DFT results

Q: What does r²SCAN+rVV10 give for FeCo₃Ge (iron cobalt germanide) [Cmcm, No. 63] (under 6 GPa)?
A: The volume per atom is 11.0 Å³ per atom.